r²SCAN+U run on Mn5Co3O16 (space group Cm, monoclinic) finished: electron effective mass along b = 4.8 mₑ, effective mass of electrons at an angle of 16° to the normal of the ab plane = 5.8 mₑ, electron mass 16° off the a-axis = 35 mₑ
r²SCAN+U+rVV10 run on CoPt(NH3)4(C2O4)2·4H2O (space group I222, orthorhombic) finished: m_e* along a = 14 mₑ, electron effective mass along b = 24 mₑ
r2SCAN run on NpNa2K2O4 (space group C2/m, monoclinic) finished: electron effective mass along b = 0.77 mₑ, electron mass 5° off the a-axis = 0.82 mₑ, effective mass of electrons at an angle of 5° to the normal of the ab plane = 0.95 mₑ
r2SCAN run on RuMgTeO6 (space group P42nm, tetragonal) finished: effective mass of conduction electrons within the a–b plane = 4.7 mₑ
r²SCAN+rVV10 run on Bi2SrBa2 (space group P-3m1, trigonal) finished: effective mass of conduction electrons within the a–b plane = 0.38 mₑ, electron effective mass along c = 0.36 mₑ
r2SCAN run on rubidium tetraperoxotantalate (Rb3Ta(O2)4) (space group I-42m, tetragonal) finished: effective mass of conduction electrons within the a–b plane = 2.6 mₑ, electron effective mass along c = 0.82 mₑ
r²SCAN+rVV10 run on Pb2AgNaBr6 (space group R3, rhombohedral) finished: effective mass of conduction electrons within the a–b plane = 1.1 mₑ, electron effective mass along c = 0.97 mₑ
r²SCAN+U run on NiSnF6 (space group R-3) finished: effective mass of conduction electrons within the a–b plane = 0.62 mₑ, electron effective mass along c = 0.58 mₑ
r2SCAN run on GaZnAgF6 (space group P-31c, trigonal) finished: effective mass of conduction electrons within the a–b plane = 0.49 mₑ, electron effective mass along c = 0.52 mₑ
r2SCAN run on MgCu2O3 (space group Pmmn, orthorhombic) finished: m_e* along a = 2.3 mₑ, electron effective mass along b = 5.0 mₑ, electron effective mass along c = 12 mₑ
r²SCAN+rVV10 run on ordered K0.5Li0.5TlCl4 (space group I-4, tetragonal) finished: effective mass of conduction electrons within the a–b plane = 0.54 mₑ, electron effective mass along c = 0.74 mₑ
r²SCAN+U run on WY3O7 (space group C2221, orthorhombic) finished: electron effective mass along c = 0.76 mₑ, electron effective mass along b = 1.4 mₑ, m_e* along a = 1.8 mₑ
r2SCAN run on Ag5LuBa2S6 (space group C2/m, monoclinic) finished: electron effective mass along b = 0.33 mₑ, m_e* (5° from [10−1]) = 0.55 mₑ, m_e* (17° from [101]) = 1.2 mₑ
r2SCAN run on Na2Ca3US6 (space group C2/m) finished: electron m* at 7° relative to the c axis = 3.3 mₑ, electron effective mass along b = 14 mₑ, electron effective mass at 7° from the normal to the bc plane = 43 mₑ
r²SCAN+rVV10 run on gold(III) chloride (AuCl3) (space group P21/c, monoclinic) finished: electron mass 7° off the a-axis = 1.3 mₑ, effective mass of electrons at an angle of 7° to the normal of the ab plane = 4.9 mₑ, electron effective mass along b = 7.3 mₑ
r2SCAN run on NaW2O9As (space group P212121, orthorhombic) finished: m_e* along a = 0.63 mₑ, electron effective mass along c = 5.3 mₑ, electron effective mass along b = 12 mₑ
r2SCAN run on LiAlO2 (space group I41/amd) finished: effective mass of conduction electrons within the a–b plane = 0.46 mₑ, electron effective mass along c = 0.49 mₑ
r2SCAN run on ferroelectric tin thiohypodiphosphate finished: electron effective mass at 3° from the normal to the bc plane = 0.34 mₑ, electron m* at 3° relative to the c axis = 1.6 mₑ, electron effective mass along b = 2.8 mₑ
r²SCAN+rVV10 run on C32H30N4O10 (space group P-1, triclinic) finished: m_e* (8° from [1−10]) = 1.9 mₑ, m_e* (6° from [110]) = 9.1 mₑ
r²SCAN+rVV10 run on C14H14N12O6Zn (space group P-1, triclinic) finished: electron effective mass at 2° from the b axis = 19 mₑ
r2SCAN run on Li2NdReN4 (space group Pmn21) finished: m_e* along a = 1.0 mₑ, electron effective mass along b = 1.3 mₑ, electron effective mass along c = 2.9 mₑ
r²SCAN+rVV10 run on KTlBr4 (space group Pnna) finished: electron effective mass along b = 0.46 mₑ, electron effective mass along c = 0.47 mₑ, m_e* along a = 0.47 mₑ
r2SCAN run on RuMgLaRaO6 (space group I-4, tetragonal) finished: effective mass of conduction electrons within the a–b plane = 3.1 mₑ, electron effective mass along c = 1.8 mₑ
r²SCAN+rVV10 run on C4H3KN2O2S (space group P2/c, monoclinic) finished: electron m* at 3° relative to the c axis = 4.9 mₑ, electron effective mass along b = 13 mₑ, electron effective mass at 3° from the normal to the bc plane = 14 mₑ
r²SCAN+rVV10 run on Ga2ZrBr6 (space group P21/c) finished: electron effective mass along c = 1.6 mₑ, electron effective mass along b = 1.6 mₑ, effective electron mass along a* = 7.7 mₑ
r²SCAN+rVV10 run on AuKCsP (space group P21/m, monoclinic) finished: electron effective mass along b = 0.20 mₑ, electron mass 4° off the a-axis = 0.45 mₑ, effective mass of electrons at an angle of 4° to the normal of the ab plane = 0.79 mₑ
r²SCAN+rVV10 run on InSbS3 (space group Pnma, orthorhombic) finished: electron effective mass along b = 0.21 mₑ, electron effective mass along c = 0.71 mₑ, m_e* along a = 2.0 mₑ
r2SCAN run on AgSe2O5 (space group Pbcn, orthorhombic) finished: m_e* along a = 3.9 mₑ, electron effective mass along c = 4.0 mₑ, electron effective mass along b = 7.5 mₑ
r²SCAN+rVV10 run on As2Te2S (space group R-3m, rhombohedral) finished: effective mass of conduction electrons within the a–b plane = 0.11 mₑ, electron effective mass along c = 0.33 mₑ
r2SCAN run on CaB2S3O13 (space group P21/m, monoclinic) finished: electron m* at 6° relative to the c axis = 0.55 mₑ, electron effective mass at 6° from the normal to the bc plane = 0.63 mₑ, electron effective mass along b = 0.79 mₑ
r2SCAN run on V2LuGdO8 (space group I-4m2, tetragonal) finished: effective mass of conduction electrons within the a–b plane = 1.4 mₑ, electron effective mass along c = 0.99 mₑ
r²SCAN+U+rVV10 run on TlGeVI6 (space group P312) finished: effective mass of conduction electrons within the a–b plane = 3.3 mₑ, electron effective mass along c = 12 mₑ